First-principles data

GaRhRuZr (F-43m) by SCAN+rVV10 (remark: doubtful: it includes the strain energy of another functional's geometry) → formation energy from the elements -0.88 eV/atom
rhombohedral Sb (R-3m), Y substituting for Sb, 3.12% Y by DFT (LDA) → density of states within about 0.4 eV of the Fermi energy 0.263 states/eV per atom
Cr5NiS8 (P-1), (100) facet, 10.1-Å-thick slab by DFT-PBEsol (remark: not the ground state) → electron work function 5.09 eV
CoIrSc2 (Fm-3m), neutral Sc vacancy (V_Sc), calculated in a cell of 32 atoms by DFT-PBEsol (remark: doubtful) → total magnetic moment per cell 0.000 μB
Al6Ba5 (P-6m2), La replacing Ba (La_Ba) (16-fold site), on 1 of 15 sublattice sites by DFT-HSE06 → density of states within about 0.4 eV of the Fermi energy 0.550 states/eV per atom
Mo3S2Se4, isolated sheet by HISS (remark: doubtful) → CBM depth below vacuum 3.76 eV
CoB (I41/amd), (110) surface, 5.2 Å film by DFT-r2SCAN → E_surf 2.35 J/m2
Mg6AuGa (I4/mmm), (100) surface, 12.3 Å film by DFT-PBEsol → density of states within about 0.2 eV of the Fermi energy 0.376 states/eV per atom